Formula & System & Theory & Remark & Result \\
\hline
M-phase (P21/c) HfO2 (001) film with 6 layers of metal ions and vacuum on both sides & 2×1 cell, bare, doped with 1 Si for Hf per 53 Å² cell, dopants in the outermost cation layer & r2SCAN+rVV10 & this method missed its lab check; includes a lasting rearrangement of the host & segregation energy from the film's middle (negative if favorable) -2.083 eV per Si \\
a shorted capacitor of polar (Pca21) Hf0.5Zr0.5O2 (001) between Mo(110) electrodes & 8 cation planes thick, ordered alloy, bcc Mo strained to fit the film, abrupt single-domain model, polarization counted from cubic fluorite, with Nb in place of all the outermost cations and 1/2 O added for each outermost cation at its top interface, polarized away from the top interface & r2SCAN+rVV10 & not checked against measurements & shift of the top interface's electron barrier from the stoichiometric interface's 0.45 eV \\